Q: What does GGA-PBEsol give for Al incorporated on the Ge sublattice in CoGeO₃ (cobalt metagermanate) [C2/c] (1 of 8 replaced) (remark: doubtful: the cell isn't fully relaxed)?
A: The calculated gap between filled and empty levels is 0.025 eV.

Q: What does DFT-LDA give for I incorporated on the Te sublattice (site 1 of 3) in Hg₆SeTe₅ [P2] (1 of 10 replaced)?
A: The calculated gap between filled and empty levels is 0.000 eV.

Task: estimate the r2SCAN meta-GGA result for Bi incorporated on the Te sublattice (site 2 of 3) in CdHg₃Te₄ [Pmn2₁] (1 of 16 replaced).
Answer: calculated gap between filled and empty levels 0.000 eV

Q: What does GGA-PBEsol give for P incorporated on the S sublattice in Cd₃SSeTe [P6₃mc] (1 of 6 replaced)?
A: The calculated gap between filled and empty levels is 0.000 eV.